[r2SCAN ΔSCF on r2SCAN+rVV10 geometries] Ir(111), with a quarter layer of O in fcc hollows (2×2), surface Ir atom (bonded to 9 Ir, and to Cl of the adsorbate; 1.2 Å below the adsorbate-free surface's top heavy atom; one of 2 alike) beside intact adsorbed WCl5, coverage 0.98 per nm² (remark: its lab check passed, but had no case like this; a bond of the surface opens): BE(Ir 4f7/2) relative to the Fermi edge with single-line experimental calibration = 60.46 eV, ΔBE(Ir 4f7/2) vs. the substrate peak = -0.35 eV, initial-state contribution to the substrate-referenced iridium 4f7/2 binding-energy shift = -0.40 eV, final-state component of the Ir 4f7/2 CLS (referenced to the substrate line) = 0.05 eV